Computed values

baddeleyite-type HfO2, Co_i defect
functional: r2SCAN with HSE06 band edges
remark: a lower state may be missing
ZPL for capture of a valence-band hole (initial charge state +1): 3.00 eV
E_rel (h⁺ capture at q = +1): 1.15 eV
average vibrational quantum for hole capture by a center of charge +1: 62 meV
Huang–Rhys factor (lower bound) for hole capture in the +1 charge state: 18.6
classical barrier for nonradiative hole capture in charge state +1: 0.74 eV
emission FWHM at 300 K for hole capture in charge state +1: 0.69 eV